wurtzite GaAs, -2.25% strain along [112̄0], no Poisson relaxation; GFN1-xTB (tight binding); ΔE vs. the undeformed cell 3.881 meV/atom; uniaxial stress σ (positive in tension) -2.382 GPa
trigonal Mo₂NbCN₂ [P3m1, trigonal], [0001]–[112̄0] shear strain: +4.5%; MACE-MPA-0 (machine-learned potential); ΔE vs. the undeformed cell 6.016 meV/atom; stress in shear 4.001 GPa
tetragonal SnZnCu₂Se₄ [I4̄2m, tetragonal], under biaxial strain of +0.5% in the (100) plane; r²SCAN; ΔE vs. the undeformed cell 0.247 meV/atom; mean in-plane stress σ∥ (positive = tensile) 0.348 GPa
rhombohedral B₂NP [R3m, rhombohedral], under biaxial strain of +2% in the (0001) plane; r²SCAN; ΔE vs. the undeformed cell 11.08 meV/atom; mean in-plane stress σ∥ (positive = tensile) 9.966 GPa
VPbS2 [P63/mmc], -3% biaxial strain in the (11-20) plane, other dimensions held; rev-vdW-DF2; ΔE vs. the undeformed cell 25.22 meV/atom; mean in-plane stress σ∥ (positive = tensile) -7.009 GPa
beta-tridymite SiO2 [P63/mmc], +0.8% biaxial strain in the (10-10) plane; non-SCC DFTB (tight binding); ΔE vs. the undeformed cell 1.564 meV/atom; mean in-plane stress σ∥ (positive = tensile) 1.931 GPa
orthorhombic ordered PtSn₀.₅Si₀.₅ [Pmn2₁, orthorhombic], under biaxial strain of -1% in the (001) plane; r²SCAN (remark: doubtful); ΔE vs. the undeformed cell 2.579 meV/atom
rhombohedral ordered In₀.₅Al₁.₅O₃ [R3, rhombohedral], +2.4% (0001) biaxial strain, out-of-plane dimension fixed; PBEsol (remark: doubtful); ΔE vs. the undeformed cell 17.53 meV/atom
cubic BaZrO3 [Pm-3m], -1% biaxial strain in the (111) plane; PET-MAD-S 1.6 (machine-learned potential); ΔE vs. the undeformed cell 2.782 meV/atom; mean in-plane stress σ∥ (positive = tensile) -3.035 GPa
InGa2AlP4 [Cm], +1.5% shear strain between [010] and [001]; GFN1-xTB (tight binding); ΔE vs. the undeformed cell 0.567 meV/atom; stress in shear 0.531 GPa
monoclinic SnAl₂Ga₂O₈ [C2/m, monoclinic], under biaxial strain of -1% in the (001) plane; SevenNet-0 (machine-learned potential); ΔE vs. the undeformed cell 2.029 meV/atom; mean in-plane stress σ∥ (positive = tensile) -2.879 GPa
orthorhombic AlCuAgPt [Pmmm, orthorhombic], +1.2% uniaxial deformation along [001]; EAM (force field) (remark: doubtful: it relaxed to a cell whose proportions differ from the given one's by over 8%); ΔE vs. the undeformed cell 0.653 meV/atom; uniaxial stress σ (positive in tension) 1.208 GPa
monoclinic AlInY₆N₈ [C2/m, monoclinic], -0.75% uniaxial deformation along [100]; PBEsol; ΔE vs. the undeformed cell 0.693 meV/atom; uniaxial stress σ (positive in tension) -2.227 GPa
orthorhombic SnTiPb₂O₆ [Pmm2, orthorhombic], under biaxial strain of +0.5% in the (001) plane; PBE; ΔE vs. the undeformed cell 0.322 meV/atom; mean in-plane stress σ∥ (positive = tensile) 0.795 GPa
orthorhombic Ga₂Zn₂Au [Ccc2, orthorhombic], under biaxial strain of -1.5% in the (010) plane; PBE; ΔE vs. the undeformed cell 2.300 meV/atom
tetragonal Zn₂CoMo [P4/mmm, tetragonal], [001]–[110] shear strain: +6.75%; MACE-MPA-0 (machine-learned potential); ΔE vs. the undeformed cell 17.98 meV/atom; stress in shear 6.284 GPa
HfSiO4 [Ima2], -1% uniaxial strain along [100]; PBE; ΔE vs. the undeformed cell 0.659 meV/atom; uniaxial stress σ (positive in tension) -0.750 GPa
rhombohedral Sn₂Cd₂SSe₃ [R3m, rhombohedral], under biaxial strain of +1% in the (101̄0) plane; LDA; ΔE vs. the undeformed cell 1.126 meV/atom; mean in-plane stress σ∥ (positive = tensile) 0.876 GPa
gray selenium (Se), +1.6% uniaxial deformation along [112̄0]; PBE+D3(BJ); ΔE vs. the undeformed cell 0.413 meV/atom; uniaxial stress σ (positive in tension) 0.352 GPa
trigonal In₅GaN₆ [P3m1, trigonal], under biaxial strain of +3% in the (112̄0) plane; PET-MAD-S 1.6 (machine-learned potential); ΔE vs. the undeformed cell 20.37 meV/atom; mean in-plane stress σ∥ (positive = tensile) 7.262 GPa
monoclinic ordered NiGe₀.₅Si₀.₅ [P2₁, monoclinic], +1% (001) biaxial strain, out-of-plane dimension fixed; PET-MAD-S 1.6 (machine-learned potential) (remark: doubtful: it relaxed to a cell whose proportions differ from the given one's by over 8%); ΔE vs. the undeformed cell 2.346 meV/atom; mean in-plane stress σ∥ (positive = tensile) 3.013 GPa
trigonal NiCo₂Ti₂Si₄ [P3m1, trigonal], +1.5% (112̄0) biaxial strain, out-of-plane dimension fixed; MACE-MPA-0 (machine-learned potential); ΔE vs. the undeformed cell 6.396 meV/atom; mean in-plane stress σ∥ (positive = tensile) 4.725 GPa
cubic CdCu [Pm3̄m, cubic], under biaxial strain of +1% in the (001) plane; PET-OMat-S (machine-learned potential); ΔE vs. the undeformed cell 0.386 meV/atom; mean in-plane stress σ∥ (positive = tensile) 0.396 GPa
trigonal Ga₂AlSbAs₂ [P3m1, trigonal], under biaxial strain of +1% in the (101̄0) plane; PET-MAD-S 1.6 (machine-learned potential); ΔE vs. the undeformed cell 1.952 meV/atom; mean in-plane stress σ∥ (positive = tensile) 1.230 GPa
tetragonal ordered PbS₀.₂₅Se₀.₇₅ [P4/mmm, tetragonal], -4.5% strain along [001], no Poisson relaxation; r²SCAN (remark: doubtful); ΔE vs. the undeformed cell 29.46 meV/atom
hexagonal ordered In₀.₅Ga₀.₅S [P6̄m2, hexagonal], +2.25% (0001) biaxial strain, out-of-plane dimension fixed; PBE+D3(BJ); ΔE vs. the undeformed cell 7.578 meV/atom; mean in-plane stress σ∥ (positive = tensile) 2.371 GPa
antifluorite K₂Te, [001]–[110] shear strain: +3.6%; PET-MAD-S 1.6 (machine-learned potential); ΔE vs. the undeformed cell 1.105 meV/atom; stress in shear 0.227 GPa
PtSnS₂Se₂, sheet, +2% in-plane uniaxial strain perpendicular to the shortest lattice vector, other dimensions fixed; MACE-MPA-0+D3(BJ) (machine-learned potential); ΔE vs. the undeformed cell 3.488 meV/atom; uniaxial membrane stress (negative in compression) 1.427 N/m
hexagonal Y₅Si₃C [P6₃/mcm, hexagonal], +1.2% uniaxial deformation along [11̄00]; PBE; ΔE vs. the undeformed cell 1.182 meV/atom; uniaxial stress σ (positive in tension) 1.516 GPa
IrV3O6 [R3m], +3% biaxial strain in the (0001) plane; PET-OMAD-S (machine-learned potential); ΔE vs. the undeformed cell 26.52 meV/atom; mean in-plane stress σ∥ (positive = tensile) 7.660 GPa
trigonal ordered CdS₀.₅Se₀.₅ [P3m1, trigonal], under biaxial strain of +3% in the (112̄0) plane; PBEsol; ΔE vs. the undeformed cell 10.89 meV/atom; mean in-plane stress σ∥ (positive = tensile) 2.371 GPa
rutile RuO₂, +0.5% uniaxial deformation along [001]; GFN1-xTB (tight binding); ΔE vs. the undeformed cell 0.137 meV/atom; uniaxial stress σ (positive in tension) 1.282 GPa